DFT results

According to LAK, a neutral O interstitial (O_i) in MnSe (manganese selenide) (P-3m1) (36-atom supercell, Se-rich conditions) (remark: doubtful: it includes the strain energy of another functional's geometry) has a defect formation energy of 0.50 eV.